Calculated properties

one arsenic atom incorporated in delta-phase Ni2Si at the silicon lattice site 0.6 Å below the (100) surface terminated by nickel, axes b < a < c, As relaxes off the site by RPBE on rescaled rev-vdW-DF2 geometries (remark: the same calculation in rev-vdW-DF2 missed its lab check on pure metals; the clean slab may be magnetic) => formation energy of substitutional As at the Si site relative to AsH3(g) − 3/2 H2(g) and Si(s) -0.56 eV
Ti in place of one Sc atom 2.6 Å below the Sc-terminated ScSi(010) surface, axes c < a < b by BEEF-vdW on rescaled rev-vdW-DF2 geometries (remark: the same calculation in rev-vdW-DF2 missed its lab check on pure metals) => reaction energy ΔE for host + Ti(s) → Ti-substituted host + Sc(s) 0.41 eV, segregation energy E_seg with respect to the same type of site at a depth of 4.8 Å (negative if this site is favoured) 0.01 eV
Pt(111) with one Pt atom 2.3 Å below the surface replaced by B, B relaxes off the site by r2SCAN+rVV10 on rescaled rev-vdW-DF2 geometries (remark: the same calculation in rev-vdW-DF2 missed its lab check on pure metals) => formation energy of substitutional B at the Pt site relative to BH3(g) − 3/2 H2(g) and Pt(s) -1.66 eV, segregation energy E_seg with respect to the same type of site at a depth of 4.6 Å (negative if this site is favoured) -0.60 eV
NiSi(111) slab with one O atom substituted at the Si site 4.9 Å below its Ni/Si-terminated surface, axes b < a < c, O relaxes off the site by rev-vdW-DF2 (remark: this method missed its lab check on pure metals; a whole plane shifted sideways, so it may depend on the slab's size) => energy to replace one silicon atom with oxygen, using gaseous H2O minus H2 as the source and solid silicon as the sink 2.98 eV
Al-terminated Al3Ti(110) slab with Ge substituted at one Al site 1.1 Å below the surface by BEEF-vdW on rescaled rev-vdW-DF2 geometries (remark: the same calculation in rev-vdW-DF2 missed its lab check on pure metals) => reaction energy ΔE for host + Ge(s) → Ge-substituted host + Al(s) -0.17 eV, segregation energy E_seg with respect to the same type of site at a depth of 4.0 Å (negative if this site is favoured) -0.08 eV
Br in place of one Si atom in the top plane of the Si-terminated ZrSi2(021) surface, axes c < a < b, Br relaxes off the site by RPBE on rescaled rev-vdW-DF2 geometries (remark: the same calculation in rev-vdW-DF2 missed its lab check on pure metals) => reaction energy for substituting Br for Si, consuming HBr(g) and yielding ½ H2(g) and Si(s) -1.54 eV, segregation energy E_seg with respect to the same type of site at a depth of 5.6 Å (negative if this site is favoured) -4.47 eV
Si-terminated CoSi2(111) slab with H substituted at one Si site 4.5 Å below the surface, H sits at the side of the vacancy, whose formation is included by rev-vdW-DF2 (remark: this method missed its lab check on pure metals; the thin clean slab is slightly more stable with its upper planes slid) => substitution energy (H taken from gaseous ½ H2, Si returned to solid Si) 2.09 eV, segregation energy E_seg with respect to the same type of site at a depth of 6.1 Å (negative if this site is favoured) -0.05 eV
NiAl(110) slab with one F atom substituted at the Ni site 4.2 Å below its Al/Ni-terminated surface by r2SCAN+rVV10 on rescaled rev-vdW-DF2 geometries (remark: the same calculation in rev-vdW-DF2 missed its lab check on pure metals) => substitution energy with F referenced to HF(g) − ½ H2(g) and Ni to ferromagnetic bulk Ni 1.84 eV
Si_W in a-WN, mean over sites by r2SCAN (remark: not checked against measurements; a learned potential made the glass) => substitution energy relative to bulk Si and bulk W 0.37 eV
Ti(0001) with one Ti atom 2.2 Å below the surface replaced by F, F relaxes off the site by r2SCAN+rVV10 on rescaled rev-vdW-DF2 geometries (remark: the same calculation in rev-vdW-DF2 missed its lab check on pure metals; magnetic, but relaxed without spin; metastable, as a structure with a displaced host atom lies over 1 eV lower) => reaction energy for substituting F for Ti, consuming HF(g) and yielding ½ H2(g) and Ti(s) 0.51 eV, segregation energy E_seg with respect to the same type of site at a depth of 4.5 Å (negative if this site is favoured) 0.23 eV
substitutional Br at a top-layer Si site of the Si-terminated NiSi2(111) surface, Br relaxes off the site by rev-vdW-DF2 (remark: this method missed its lab check on pure metals; metastable, as the impurity lies lower away from the site) => reaction energy for substituting Br for Si, consuming HBr(g) and yielding ½ H2(g) and Si(s) -0.17 eV, segregation energy E_seg with respect to the same type of site at a depth of 4.6 Å (negative if this site is favoured) -3.27 eV
Ta in place of one Mo atom 0.6 Å below the Si-terminated Mo3Si(110) surface by r2SCAN+rVV10 on rescaled rev-vdW-DF2 geometries (remark: the same calculation in rev-vdW-DF2 missed its lab check on pure metals) => reaction energy ΔE for host + Ta(s) → Ta-substituted host + Mo(s) -0.55 eV, segregation energy E_seg with respect to the same type of site at a depth of 4.1 Å (negative if this site is favoured) -0.33 eV